First-principles data

Mg-In-Ga compound Mg3In5Ga3 (P-62m, #189); DFT (r2SCAN); absorption cross section per unit volume of a small sphere in water from 400 to 700 nm: 6.9 μm²/μm³; absorption cross section per unit volume of a small sphere in water from 700 to 1350 nm: 1.1 μm²/μm³
chromium vanadium sulfide (CrV3S6) (P6_322, #182); DFT (r2SCAN); plasma frequency: 0.55 eV; Fermi velocity vF (rms): 1.61 ×10⁵ m/s; ρ0λ product: 306 ×10⁻¹⁶ Ω m²; lowest free-carrier plasma energy: 0.49 eV; largest intraband plasma frequency: 0.58 eV; best-axis ρλ: 283 ×10⁻¹⁶ Ω m²
magnesium cadmium zinc sulfide (Mg2CdZnS4) (I-42m, #121); DFT (r2SCAN); conduction-band effective mass: 0.25 m₀
TlHgIBr2 (P2_1/m, #11); DFT (r2SCAN); r²SCAN bandgap excluding SOC: 2.37 eV
Rb3NaZn2F9 (P-3m1); hybrid DFT (HSE06); highest Zn on-site moment magnitude within atom-centered spheres: 0.14 Bohr magnetons; highest F on-site moment magnitude within atom-centered spheres: 0.11 Bohr magnetons
WP2O7 (Pa-3, #205); r²SCAN+U; EFG Vzz (W): 31.6 ×10²¹ V/m²; asymmetry parameter of the electric field gradient at W: 0.07; EFG Vzz (P): 4.90 ×10²¹ V/m²; asymmetry parameter of the electric field gradient at P: 0.00
HgUCl4 (C2/c); r²SCAN+rVV10 shifted to the HSE06 gap; 589 nm index of refraction with vibration direction approximately normal to (100): 2.02; index of refraction for b-polarized light (589 nm): 2.07; n (λ = 589 nm, E at 8° to c): 2.12
lithium plutonium fluoride (LiPuF6) (R-3, #148); r²SCAN+U; enthalpy of formation: -3.34 eV per atom
Sc12NbC7 (R-3); DFT (r2SCAN) (remark: metallic, and in good metals electrons carry most of the heat); ratio of bulk modulus to shear modulus: 1.34; P-wave velocity VP: 7.66 km s⁻¹; transverse acoustic velocity: 4.68 km s⁻¹; Debye-averaged speed of sound: 5.17 km s⁻¹; ΘD: 604 K; lower limit of lattice thermal conductivity: 1.5 W/m·K
yttrium scandium silver carbide (YSc2AgC) (P4/mmm, #123); DFT (r2SCAN); L* value: 72; CIELAB a* (+ red, − green): 1; yellowness (b*): -3; chroma in the CIE L*a*b* colour space: 3
ScRu2Sn (Fm-3m), 99Ru Mössbauer spectrum; DFT (r2SCAN); isomer shift (IS) at the Ru site relative to Ru metal: -0.58 mm/s; Ru quadrupole coupling constant: 0.00 mm/s
barium yttrium fluoride (Ba2YF7) (C2/c, #15); DFT (r2SCAN); mh* (⊥ ab plane): 3.7 m₀; mh* (∥ b): 18 m₀